WC run on orthorhombic K4Li2AlGaP4 in I222, orthorhombic (remark: doubtful) finished: orientationally averaged effective hole mass (harmonic average) = 1.635 m₀